Formula  Space group  Case  Theory  Result
BiVC2  P3m1  freestanding sheet, 1 ML  PBE+D3(BJ)  mean nearest-neighbour distance 2.101 Å; out-of-plane distance between the outermost atoms 8.630 Å; lattice parameter along the a axis 3.463 Å
theta-TaN  P-6m2  (11-20) surface, 5.9 Å film  DFT-PBE  mean nearest-neighbour distance 2.117 Å; separation of the film's two opposite outermost atomic planes 4.207 Å; shortest interatomic distance 2.060 Å
RhPbBi  Ima2  (010) face, thickness t = 6.7 Å  DFT-PBEsol  mean nearest-neighbour distance 2.700 Å; separation of the film's two opposite outermost atomic planes 5.547 Å; shortest interatomic distance 2.651 Å
wurtzite InSb  P6_3mc  (11-20) face, thickness t = 7.0 Å  DFT-PBE  mean nearest-neighbour distance 2.858 Å; separation of the film's two opposite outermost atomic planes 5.196 Å; shortest interatomic distance 2.840 Å
NiTeSe  P3m1  (11-20) surface, 5.6 Å film  DFT-r2SCAN  mean nearest-neighbour distance 2.366 Å; separation of the film's two opposite outermost atomic planes 3.889 Å; shortest interatomic distance 2.312 Å
RuIr  P-6m2  (11-20) face, thickness t = 6.8 Å  DFT-PBEsol  mean nearest-neighbour distance 2.576 Å; separation of the film's two opposite outermost atomic planes 5.149 Å; shortest interatomic distance 2.572 Å
Mn2NiAu  P4/mmm  (110) face, thickness t = 6.3 Å  DFT-PBE  mean nearest-neighbour distance 2.562 Å; separation of the film's two opposite outermost atomic planes 4.207 Å; shortest interatomic distance 2.405 Å
ordered SnSe0.25S0.75  Pm  freestanding sheet, layer count 2  rev-vdW-DF2  mean nearest-neighbour distance 2.661 Å; out-of-plane distance between the outermost atoms 19.89 Å; average spacing between neighboring layers 11.38 Å
YAuPb  F-43m  (110) surface, 11.9 Å film  DFT-PBEsol  mean nearest-neighbour distance 2.883 Å; separation of the film's two opposite outermost atomic planes 10.18 Å; shortest interatomic distance 2.796 Å
HfPtSi2  Pmn2_1  (010) face, thickness t = 22.8 Å  DFT-PBEsol  mean nearest-neighbour distance 2.536 Å; separation of the film's two opposite outermost atomic planes 21.59 Å; shortest interatomic distance 2.358 Å
FeCoNi  I4mm  (100) surface, 3.7 Å film  DFT-PBEsol  mean nearest-neighbour distance 2.320 Å; separation of the film's two opposite outermost atomic planes 2.356 Å; shortest interatomic distance 2.198 Å
ordered Na0.5Li0.5Cl  P4/mmm  (110) face, thickness t = 10.7 Å  DFT-PBEsol  mean nearest-neighbour distance 2.576 Å; separation of the film's two opposite outermost atomic planes 8.357 Å; shortest interatomic distance 2.433 Å
Si3H  -  freestanding sheet, bromine replacing the outermost hydrogen  DFT-PBEsol  mean nearest-neighbour distance 2.292 Å; out-of-plane distance between the outermost atoms 11.50 Å; dNN between a substituted site and the rest of the film 2.234 Å
CdMgSSe  R3m  (11-20) face, thickness t = 8.4 Å  DFT-PBE  mean nearest-neighbour distance 2.473 Å; separation of the film's two opposite outermost atomic planes 6.763 Å; shortest interatomic distance 2.391 Å
CdHg2Zn3Se6  Cm  (010) face, thickness t = 19.0 Å  DFT-PBE  mean nearest-neighbour distance 2.515 Å; separation of the film's two opposite outermost atomic planes 17.60 Å; shortest interatomic distance 2.424 Å
AlPN2  C2/m  freestanding sheet, 1 ML  rev-vdW-DF2  mean nearest-neighbour distance 1.715 Å; out-of-plane distance between the outermost atoms 3.553 Å; lattice parameter along the a axis 2.901 Å; cell parameter along the b axis 5.176 Å